Computed values

We ran vdW-DF-cx on LaI2 in No. 164 and found that its E_exf is 16.1 meV/Å².

We ran r2SCAN+rVV10 on KNbOI4 in No. 5 and found that its E_exf is 15.3 meV/Å², its ionisation energy of a free-standing layer is 6.22 eV, its areal magnetization of an isolated monolayer is 0 μB per nm², its theoretical offset of the lowest direct gap above the band gap Eg in a free-standing single layer is 0.00 eV and its theoretical bandgap difference ΔEg (isolated layer minus bulk crystal) is -0.01 eV.

We ran r2SCAN+rVV10 on La2PBr2 in No. 164 and found that its E_exf is 12.7 meV/Å², its ionisation energy of a free-standing layer is 4.26 eV, its areal magnetization of an isolated monolayer is 0 μB per nm², its theoretical bandgap difference ΔEg (isolated layer minus bulk crystal) is 0.00 eV and its work function difference ΔΦ between the two faces of a free-standing layer is 0.00 eV.

When LiH2PO2 in No. 12 is calculated with r2SCAN+rVV10, the E_exf is 10.3 meV/Å², the ionisation energy of a free-standing layer is 6.60 eV, the areal magnetization of an isolated monolayer is 0 μB per nm², the theoretical offset of the lowest direct gap above the band gap Eg in a free-standing single layer is 0.00 eV and the theoretical bandgap difference ΔEg (isolated layer minus bulk crystal) is 0.48 eV.